Computed values

* SiH2(NEt2)2 adsorbed on hydroxylated bixbyite In2O3(111), with 3.4 bridging OH per nm², coverage 0.56 per nm², reacted: split into SiC8H21N2 (on O) and H (on O), 1 Si-H bond opened: RPBE-D3//r²SCAN+rVV10 (remark: not checked against measurements; electrons probably enter the slab's conduction band, so it's sensitive to the cell and method; other products may be lower) energy of reactive adsorption from the gas phase, negative for exothermic adsorption -2.39 eV
* trisilylamine adsorbed on fluorinated rutile SnO2(110), with 4.7 terminal F and 4.7 bridging F per nm², coverage 0.78 per nm², reacted: 1 of its Si on 2 F, rearranged, and in the adsorbate 1 Si-H bond opened and 1 N-H bond formed: rev-vdW-DF2//r²SCAN+rVV10 (remark: not checked against measurements; electrons probably enter the slab's conduction band, so it's sensitive to the cell and method; depends on the slab's thickness; other products may be lower) energy of reactive adsorption from the gas phase, negative for exothermic adsorption -2.90 eV
* PH3 adsorbed on bare Re(0001), coverage 0.95 per nm², reacted: split into PH (on Re) and 2 × H (on Re), 2 P-H bonds opened: vdW-DF2 (remark: the same calculation in r2SCAN+rVV10 missed its lab check; other products may be lower) energy of reactive adsorption from the gas phase, negative for exothermic adsorption -2.08 eV
* NF3 adsorbed on bare Ta(110), coverage 0.81 per nm², reacted: split into N (on Ta) and 3 × F (on Ta), 3 F-N bonds opened: r²SCAN+rVV10 (remark: this method missed its lab check; other products may be lower) energy of reactive adsorption from the gas phase, negative for exothermic adsorption -16.35 eV
* WF6 adsorption on GaN(10-10) bearing Ga–OH and N–H terminations, one per top atom, coverage 1.01 per nm², reacted: WOF6 (with O from the surface, on Ga): RPBE-D3//r²SCAN+rVV10 (remark: not checked against measurements; other products may be lower) energy of reactive adsorption from the gas phase, negative for exothermic adsorption -0.77 eV
* TaCl5 adsorbate on the clean (0001) surface of titanium, coverage 0.84 per nm², reacted: split into TaCl3 (on Ti) and 2 × Cl (on Ti), 2 Ta-Cl bonds opened: rev-vdW-DF2 (remark: the same calculation in r2SCAN+rVV10 missed its lab check; the program warned about an electronic state; other products may be lower) energy of reactive adsorption from the gas phase, negative for exothermic adsorption -7.35 eV
* H2O2 on the bare GaAs(110) surface, coverage 0.74 per nm², reacted: split into OH2 (on Ga) and O (on As and Ga), 1 O-O and 1 O-H bonds opened and 1 O-H bond formed: ωB97M-V//r²SCAN+rVV10 (remark: the same calculation in r2SCAN+rVV10 missed its lab check; other products may be lower) energy of reactive adsorption from the gas phase, negative for exothermic adsorption -3.67 eV
* XeF2 adsorbed on germanium (100)-(2×1) with one OH and one H on every dimer, the OH groups lined up on the same side of the row, coverage 0.78 per nm², reacted: split into Xe (unbound) and 2 × F (on Ge), 2 Xe-F bonds opened: ωB97M-V//r²SCAN+rVV10 (remark: not checked against measurements; other products may be lower) energy of reactive adsorption from the gas phase, negative for exothermic adsorption -6.00 eV